{"compound": "Ga2 Ge1 Nb5", "space_group": "I4/mcm, #140", "method": "DFT-r2SCAN", "permittivity at 633 nm (ε1)": 6.2, "permittivity at 633 nm (ε2)": 25}
{"compound": "ordered MoTe₀.₅SeS₀.₅", "space_group": "P3m1, #156", "method": "r2SCAN+rVV10", "permittivity at 633 nm (ε1)": 18, "permittivity at 633 nm (ε2)": 9.3}
{"compound": "Au1 B1 Ir3 La1", "space_group": "P6/mmm, #191", "method": "DFT-r2SCAN", "permittivity at 633 nm (ε1)": -4.0, "permittivity at 633 nm (ε2)": 15}
{"compound": "Mg1 Rh3 Ti2", "space_group": "P4/mmm, #123", "method": "DFT-r2SCAN", "permittivity at 633 nm (ε1)": 5.1, "permittivity at 633 nm (ε2)": 17}
{"compound": "Al2 Au1 Co1", "space_group": "P4/mmm, #123", "method": "DFT-r2SCAN", "permittivity at 633 nm (ε1)": -1.2, "permittivity at 633 nm (ε2)": 20}
{"compound": "Ga5 In1 Zn1", "space_group": "P4/mmm, #123", "method": "DFT-r2SCAN", "permittivity at 633 nm (ε1)": -46, "permittivity at 633 nm (ε2)": 25}
{"compound": "C2 K1 O6 Pb1", "space_group": "C2/c, #15", "method": "DFT-r2SCAN", "permittivity at 633 nm (ε1)": 2.1, "permittivity at 633 nm (ε2)": 0.25}
{"compound": "MgNiPt2", "space_group": "P4/mmm", "method": "DFT-r2SCAN", "permittivity at 633 nm (ε1)": -11, "permittivity at 633 nm (ε2)": 21}